MgTi2TaO6 in R3 was studied in r2SCAN, where its density of states within about 0.2 eV of the Fermi level equals 0.428 states/eV per atom.
Within r2SCAN, NaCd2InS4 in I-42m, #121 is found to have a hole mass (harmonic mean over directions) of 0.529 m_e.
Within MACE-MPA-0 (machine-learned potential), ordered Rb0.5K0.5HI2 in I4, #79 is found to have a bulk modulus of 9 GPa.
Within TPSSh, GeAsSe in Pnna, #52 (uniaxial strain ∥ [100]: +4.5%) is found to have a calculated smallest direct gap of 2.134 eV.
HfBi2 in Pnma, #62 was studied in PBEsol, where its density of states within about 0.4 eV of the Fermi level equals 0.345 states/eV per atom.
Within PBEsol, orthorhombic Bi2Se3 in Pnma (-1.5% uniaxial strain along [010]) is found to have a mean electron effective mass of 0.34 m_e. In experiments on unstrained Bi2Se3 (trigonal, R-3m), the electron mass is 0.15 m_e (density-of-states).
Within r2SCAN, Pd6SbTe2 in I4mm, #107 ((001) biaxial strain, ε = +1%) is found to have a density of states within about 0.2 eV of the Fermi level of 0.464 states/eV per atom, an energy relative to the unstrained cell of 0.909 meV/atom and a mean in-plane stress, positive in tension of 0.841 GPa.
MgAuAs in P63/mmc, #194 (in the unit cell of MgAuP) was studied in v2-sregTM, where its density of states within about 0.2 eV of the Fermi level equals 0.199 states/eV per atom.